DFT results

Compound	Space group	Case	Functional	Remark	Result
CrIr3	P-6m2	gap: HSE06	an index that was given by hand	with an index that was given by hand	mask-induced best-focus difference between two pitches 9.2 nm; thickness needed to block 193 nm light to OD 3 46 nm; dense-line contrast of the mask 92.8 %; optical constant n of the film at a wavelength of 193 nm 1.50; film extinction coefficient at 193 nm 2.36
Y4AsS2	Cmcm	(130) surface plane	r2SCAN meta-GGA	-	work function Φ 2.8 eV
Na2HfSi2O7	P-1	-	HSE06 hybrid DFT	-	calculated direct gap Eg^dir 6.48 eV
SrLaTe2	R-3m	-	r2SCAN+rVV10	-	net magnetization 0.0 Bohr magnetons per atom
La2MgGeO6	P21/c	(11-2) surface plane	r2SCAN meta-GGA	-	surface energy σ 1.3 J/m2
Ruddlesden-Popper Ba2SnO4	I4/mmm	-	Boltzmann equation in r2SCAN	-	relative coherence contribution to the lattice thermal conductivity at 300 K (BTE, r2SCAN) 3.49 %; lattice thermal conductivity anisotropy ratio κ_max/κ_min at 300 K (BTE, r2SCAN) 1.34; smallest eigenvalue of the κL tensor at 300 K (r2SCAN-BTE) 5.01 W/(m K); mean relative phonon linewidth at 300 K (BTE, r2SCAN) 2.33 %; r2SCAN BTE lattice thermal conductivity at 300 K, averaged over x, y and z 6.13 W/(m K)
Hf2Ni3P3	Pnma	(001) surface plane, no spin	r2SCAN meta-GGA	-	surface energy σ 1.5 J/m2
ZrRu3C	Pm-3m	-	r2SCAN meta-GGA	-	plasma energy ħω_p (r2SCAN) 4.18 eV; ρ(300 K) for 8 nm × 8 nm wire from r2SCAN 36.9 μΩ-cm; phonon-limited resistivity at 77 K from the Ziman formula (r2SCAN) 1.35 μΩ-cm; τ_Drude (300 K, r2SCAN) 24.2 fs; r2SCAN phonon-limited TCR at 300 K 0.380 % per K; r2SCAN electrical resistivity anisotropy ratio (max/min) 1.00
tantalum oxynitride (TaON)	C2/m	-	r2SCAN+rVV10	-	bulk modulus K 244 GPa
Y4Co3Cu	Pmm2	-	DFT (PBEsol)	-	bulk modulus K 77 GPa
La2In3Ge3	Pmmm	-	r2SCAN meta-GGA	-	ΔHf -0.5 eV/atom
NbW2B4	Immm	-	the Boltzmann equation for a metal (on r2SCAN's electron-phonon coupling, with PBEsol's spin-orbit correction)	-	electronic mean free path ℓ at T = 300 K from r²SCAN, with any spin–orbit coupling correction included 6.5 nm; r2SCAN electron-phonon resistivity at 300 K, SOC-corrected where applicable 16.61 μΩ-cm; ρ(300 K) for 8 nm × 8 nm wire (r2SCAN, SOC-corrected where applicable) 26.3 μΩ-cm; electron mean free time in the Drude model at 300 K 8.07 fs; resistivity along the most resistive direction divided by that along the least resistive (r²SCAN, any spin-orbit correction included) 1.19; lowest principal value of ρe-ph at 300 K from r2SCAN with any correction for spin-orbit interaction 15.15 μΩ-cm
TiV2O4	Fd-3m	start: r²SCAN	spin-polarised G₀W₀@r2SCAN	-	r²SCAN-based G₀W₀ offset of the lowest unoccupied d level above the conduction band edge 0.00 eV
LiFe2F6	P42nm	-	r2SCAN+U	-	net magnetization 0.0 Bohr magnetons per atom
BaMg2O3	Immm	(011) surface plane	r2SCAN meta-GGA	-	surface energy σ 1.0 J/m2
BaSe2S	P21	temperature: 600, bands: hse06, carriers: electrons, doping: 19	perturbation theory (r2SCAN)	-	ε_inf specified in the AMSET settings 6.8